Simulation summary

Within PBEsol, In diffusion along the Σ5 (310)[001] symmetric tilt grain boundary in fcc Cu (remark: the same calculation in r2SCAN missed its lab check) is found to have a substitutional In energy relative to the most stable In site there of 0.00 eV, an energy of the In_Cu–V_Cu pair relative to the most stable In state there of 0.40 eV and a relative energy of the In interstitial or interstitialcy, referenced to the most stable In state there of 0.26 eV.